Simulation summary

formula & symmetry & case & functional & remark & result \\
\hline
H-covered Ru(0001) (θ = 1 ML, fcc sites) & - & O atom (in C3H2CoNO4; bonded to C; one of 3 alike) of reacted Co(CO)3(NO) (turned into C3HCoNO4 (with H from the slab, on H and Ru)), coverage 0.99 per nm² & r2SCAN+rVV10 & other products may be lower & bond length O-C 1.14 Å; height above the adsorbate-free surface's top heavy atom 4.1 Å \\
gas-phase dissociative electron attachment e⁻ + BHEt2 → BHEt⁻ + C2H5 & - & - & r2SCAN-D4//ωB97X-D3(BJ) & not checked against measurements; a ground state's spin is unsure & thermochemical threshold energy at 0 K 3.96 eV \\
the reaction SiClF* → SiCl* + F* on Si-terminated NbSi2(10-12) & - & - & rev-vdW-DF2 & this method missed its lab check; the surface itself rearranges & activation barrier from the adsorbed reactant 0.42 eV \\
a-Al$_{2}$O$_{3}$ (7.2 OH/nm²) & - & O atom (in CHO2; bonded to C; accepting an H bond from O) of reacted HCOOH (split into CHO2 (on Al) and H (on O)), coverage 0.90 per nm² & r2SCAN on r2SCAN+rVV10 geometries & one small patch, and a learned potential made the glass; the surface is metastable, as it has a lower form; other products may be lower & Bader charge of O (ground state) -1.24 e; Bader charge of O (with the core hole, counting its charge) -0.69 e; adsorbate's gain of Bader electrons with the core hole (which overstates the charge transfer) 0.15 \\
amorphous In-Ga oxide (In:Ga = 1:1) & - & O atom (bonded to 1 In and 2 Ga; 3.42 Å from the defect) at interstitial H (charge -1; as a hydroxyl; nearest metals Ga at 2.5 Å, In at 2.7 Å, Ga at 2.8 Å, In at 3.1 Å and Ga at 3.3 Å) & HSE06 on r2SCAN geometries & such values missed their lab check; a learned potential made the glass; it may ionize in a larger cell; metals trap two of the electrons, and in HSE06 such forms are almost never as stable as charge +1; includes a lasting rearrangement of the glass & quadrupole coupling C_Q of ¹⁷O 5.89 MHz \\
gas-phase negative ion formation via e⁻ + GeHCl → GeCl⁻ + H & - & - & r2SCAN-D4//ωB97X-D3(BJ) & not checked against measurements & thermochemical threshold energy at 0 K 1.32 eV \\
InP & F-43m & As on P's site at the In core of the 90° Shockley partial, Burgers vector 1/6⟨112⟩, line along ⟨110⟩, glide plane (111), core structure: glide set, with the double-period reconstruction, one defect per 16.7 Å of line & dielectric-dependent r2SCAN hybrid on r2SCAN geometries & the same calculation in r2SCAN missed its lab check in Si & binding energy to the dislocation (positive if they attract, charge 0) 0.17 eV \\
S substituting for Si at the Σ9 (221)[1-10] symmetric tilt grain boundary in fluorite CoSi2 & - & 0.79 solute atoms per nm² & RPBE & not checked against measurements & segregation energy from the same sort of site in bulk CoSi2 (negative if bound) (most stable site) -0.75 eV \\
w-AlN with 18.8% Ge and 6.25% compensating vacancies on the cation sublattice & - & stress-free, one quasi-random Al36Ge9N48 cell, single domain & DFT-LDA & not checked against measurements & elastic constant C11 344 GPa; elastic constant C12 123 GPa; elastic constant C13 98 GPa; elastic constant C33 324 GPa; elastic constant C44 101 GPa \\
aqueous complexation of [Fe(H$_{2}$O)$_{6}$]³⁺ with the dianion C$_{6}$H$_{4}$O$_{2}$²⁻ yielding [Fe(C$_{6}$H$_{4}$O$_{2}$)(H$_{2}$O)$_{4}$]⁺ plus 2 H$_{2}$O & - & ligand, in any protonation state: catecholate & PBE0-D3(BJ)/SMD//B3LYP-D4 with 12 explicit outer waters & the same calculation in ωB97M-V/SMD missed its lab check; the method's mean absolute error on like measurements is 2.2 log units; a ligand is largely a radical, so the oxidation state is only formal & log10 of the binding constant at 25 °C 24.5 \\
aqueous half-reaction [Co(OH)(H2O)5]²⁺ + e⁻ ⇌ [Co(OH)(H2O)5]⁺ & - & - & r2SCAN-D4/SMD//B3LYP-D4 with 12 explicit outer waters & the method's mean absolute error on like measurements is 0.30 V & standard reduction potential vs SHE 0.79 V \\
SiH$_{4}$ on the α-cristobalite SiO$_{2}$(101) facet with 4.9 F atoms per nm² & - & coverage 0.61 per nm², intact & r2SCAN+rVV10 & not checked against measurements & adsorption energy (negative if bound) -0.20 eV \\